DFT results

Calculations on a bilayer of WSiGeN4 (N-Ge-N-W-N-Si-N from the bottom) on WSiGeN4 (N-Si-N-W-N-Ge-N from the bottom) in AbBcBbA AbBcBbA stacking (sites labeled bottom to top, uppercase for anions and lowercase for cations) with rev-vdW-DF2 (remark: not checked against measurements) yield a ΔE relative to AbBcBbA BcCaCcB stacking of 58.10 meV per unit cell and a vdW gap d_vdW (atomic plane to atomic plane) of 3.429 angstrom.